Mn13Co2 in C2/m, at 5 GPa | r²SCAN (remark: doubtful) | density of states within about 0.4 eV of the Fermi level: 0.739 states/eV per atom | spin polarisation near the Fermi level: 0.68 % | largest spin moment on one atom: 3.456 μB
Lu6IrTeSe in P-62c | PBEsol | density of states within about 0.4 eV of the Fermi level: 0.853 states/eV per atom
BaLaMn2S5 in P4/mmm, +1.5% biaxial strain in the (001) plane | MACE-MPA-0 (machine-learned potential) | energy relative to the unstrained cell: 4.522 meV/atom | mean in-plane stress, positive in tension: 2.076 GPa
gadolinium ditelluride in P4/nmm, +2% uniaxial strain along [001] | PBEsol+SOC | largest spin moment on one atom: 6.660 μB | largest orbital moment on one atom, in size: 0.202 μB
ordered Bi2Se1.5Te1.5 in R3m, on the lattice of Bi4S3Te3 | HSE06 | computed smallest direct gap: 0.480 eV
ZnGa3 in P4/mmm | PBEsol | volume: 17 Å³ per atom
Mg2CuGaSe4 in I-4 | PBEsol | electron effective mass: 0.12 electron masses
CrRh3 in Pm-3m, spins tetrahedral | LDA | density of states within about 0.4 eV of the Fermi level: 1.238 states/eV per atom | largest spin moment on one atom: 0.077 μB